Computed values

TiAl3-type NbGa3, substitutional molybdenum impurity at the niobium site, dopant: Mo, 6.25% by PBEsol -> density of states within about 0.4 eV of the Fermi energy 0.206 states/eV per atom
LiRhAl2 (Fm-3m, No. 225), substitutional silicon impurity at the aluminum site, 1 of 16 replaced by PBEsol -> density of states within about 0.4 eV of the Fermi energy 0.362 states/eV per atom
Ti5NiBSi2 (Amm2, No. 38) by PBEsol -> density of states within about 0.4 eV of the Fermi energy 0.925 states/eV per atom, ΔE_mix vs. P-62m Ti6BSi2 and P-62m Ni6BSi2 -1.464 meV/atom
Ti4MoAl3 (Cm), Nb substituting for Ti (next to 6 Al and 8 Ti), under -3% of biaxial strain in the (100) plane (on the ordered crystal's own axes), 25% Nb by PBEsol -> density of states within about 0.4 eV of the Fermi energy 0.853 states/eV per atom
NaBi (P4/mmm, No. 123) by PBE (remark: doubtful) -> density of states within about 0.4 eV of the Fermi energy 0.399 states/eV per atom
TaAsP (Cm, No. 8) by LAK -> density of states within about 0.4 eV of the Fermi energy 0.086 states/eV per atom
TaMoS2Se2 (P-6m2, No. 187), neutral tantalum vacancy, (0001) biaxial strain ε = -3% (indexed on the ordered crystal's axes), 24 atoms per cell by LDA -> density of states within about 0.4 eV of the Fermi energy 0.223 states/eV per atom
NbSi3C4 (P3m1, No. 156) by PBE -> density of states within about 0.4 eV of the Fermi energy 0.256 states/eV per atom
Co3NiSi8 (Pm-3m, No. 221) by LDA -> density of states within about 0.4 eV of the Fermi energy 0.283 states/eV per atom
Ti3Ta3C4Si2 (P3m1, No. 156) by PBE -> density of states within about 0.4 eV of the Fermi energy 0.367 states/eV per atom
IrWO5 (Amm2, No. 38), neutral oxygen vacancy (next to 2 Ir and 1 W), 28 atoms/cell by r²SCAN -> density of states within about 0.4 eV of the Fermi energy 0.298 states/eV per atom
TaPtS3Se (P3m1), N substituting for S (site 2 of 3), 1 in 12 by PBE+D3(BJ) -> density of states within about 0.4 eV of the Fermi energy 0.360 states/eV per atom
Mo2ReS6 (Cm, No. 8) by PBE+D3(BJ) (remark: doubtful) -> density of states within about 0.4 eV of the Fermi energy 0.417 states/eV per atom
tetragonal Ba122 (I4/mmm, No. 139), substitutional phosphorus impurity at the arsenic site, dopant: P, 25% by revPBE (remark: doubtful) -> density of states within about 0.4 eV of the Fermi energy 0.732 states/eV per atom
La5Sn3 (P6_3/mcm, No. 193) by LDA -> density of states within about 0.4 eV of the Fermi energy 1.102 states/eV per atom
Rh2Bi (Fm-3m), Ge substituting for Bi, 1 in 8 by r²SCAN -> density of states within about 0.4 eV of the Fermi energy 0.536 states/eV per atom